As5In6P (P-4m2)
functional: r²SCAN0
calculated E_g^dir: 1.337 eV

MgZn2Se3 (magnesium zinc selenide) (Cmc2_1)
functional: r²SCAN-L
calculated E_g^dir: 2.174 eV

wurtzite CdS, ε_[1-100] = +1.5%, uniaxial
functional: SCAN0
calculated E_g^dir: 2.982 eV
measured: unstrained CdS (hexagonal, P63mc): band gap 2.42 eV

Ag2GeS4Zn (Pc), same cell size and shape as Ag2ZnSiS4
functional: HSE06 hybrid DFT
calculated E_g^dir: 2.373 eV
measured: unstrained Ag2GeS4Zn (tetragonal, I-42m): band gap 2.5 eV

Cl2IRb (R-3m)
functional: HSE06 hybrid DFT
calculated E_g^dir: 3.699 eV
hole effective mass (harmonic mean over directions): 1.437 mₑ

AgZnAsO4 (I-4), +1.5% biaxial strain in the (001) plane, other dimensions held
functional: HISS
calculated E_g^dir: 4.404 eV

ferroelectric LiNbO3, (11-20) biaxial strain, ε = +0.5%
functional: HSE06 hybrid DFT
calculated E_g^dir: 5.135 eV
energy relative to the unstrained structure: 0.405 meV per atom
average in-plane stress (tensile positive): 1.234 GPa
measured: unstrained LiNbO3 (R3c): smallest direct gap 4.0 eV (single crystal, 298 K, direct transition)

Mg3Se2Te (Imm2)
functional: HSE06 hybrid DFT
calculated E_g^dir: 2.989 eV
hole effective mass (harmonic mean over directions): 0.706 mₑ
G_VRH: 16.07 GPa
E_VRH: 43.02 GPa
ν_VRH: 0.339
v_L (polycrystal): 4.360 km s⁻¹